Calculated properties

| crystal | theory | remark | hole barrier [eV] |
|---|---|---|---|
| amorphous Al2Ba2O5/GaN stack | r2SCAN with hybrid band edges | a learned potential made the glass | 0.697 |
| AgAu on amorphous Al2O3 | r2SCAN with HSE06 band edges | a learned potential made the glass; doubtful | 4.01 |
| RuTa/amorphous HfSiO4 stack | r2SCAN with HSE06 band edges | a learned potential made the glass; doubtful | 4.51 |
| amorphous GeSiO4/GaN stack | r2SCAN with hybrid band edges | a learned potential made the glass | 2.99 |
| amorphous Si0.8La0.2O1.38N0.35/4H-SiC stack | r2SCAN with hybrid band edges | a learned potential made the glass | 1.25 |
| MoSn/amorphous Al2O3 stack | r2SCAN with HSE06 band edges | a learned potential made the glass; doubtful | 4.01 |
| Rh/amorphous ZrO2 stack | r2SCAN with HSE06 band edges | a learned potential made the glass; doubtful | 3.15 |
| Ba3Sn/amorphous SiO2 stack | r2SCAN with HSE06 band edges | a learned potential made the glass; doubtful | 6.56 |